Q: What does HSE06 hybrid DFT give for the fluorine–magnesium complex (F_O–Mg_Zr) in m-ZrO2 (charge 0, spin 1/2, on the O site with 3 Zr at a mean 2.09 Å, about C1 symmetry, nucleus: Mg with 1 F at 2.06 Å and 6 O at 2.14 to 2.45 Å, part of the defect, 2.18 Å from the atom with the most spin) (remark: this charge is never the stable one; the isotropic part lacks core polarization)?
A: The magnesium-25 hyperfine interaction along the principal axis of weakest coupling is 1.59 MHz, the ²⁵Mg principal hyperfine coupling constant of intermediate magnitude is 2.39 MHz and the largest-magnitude ²⁵Mg A-tensor eigenvalue is 2.40 MHz.